First-principles data

a Si dangling bond (backed by two O and one Ge) with added F near the interface of SiO2 on Ge(001) (in the amorphous SiO₂, 1.1 Å away from interface 2) was studied in HISS (remark: one site in one model; shallow levels aren't counted; a lower structure may be missing), where its stable charge state throughout the Ge band gap equals 0.00 e.

a Ge dangling bond (backed by two Ge and one O) with P in place of the Ge near the interface of Al2O3 on Ge(001) (0.2 Å above the lower Ge(001)/Al₂O₃ interface, in the Ge, interface 2) was studied in HSE (remark: one site in one model; shallow levels aren't counted), where its stable charge state throughout the Ge band gap equals 0.00 e.

Within TASK, O vacancy close to the Ge(001)/GeO₂ interface (site with 2 bonded Ge neighbours, 0.8 Å into Ge from interface 2) (remark: one site in one model; shallow levels aren't counted) is found to have a stable charge state throughout the Ge band gap of 0.00 e.